diamond cubic Si (Fd-3m, cubic), Se substitutional adjacent to a Si vacancy, charge +1, spin 1/2, about Cs symmetry, nucleus: Si with 4 Si at 2.36 Å, 3.81 Å from the atom with the most spin | r²SCAN on HSE06 geometries | integrated spin magnetization in the atom's Voronoi volume: 0.036 electrons